Benchmark for weberite Na2CoFeF7 (Imma)

### Net moment
| source | value | notes |
|---|---|---|
| r2SCAN | 0.182 μB/atom | calculated |
| PBE+U | 0.182 μB/atom | calculated |
| expt. | 0.109 μB | saturation moment per atom, weberite, 4.2 K |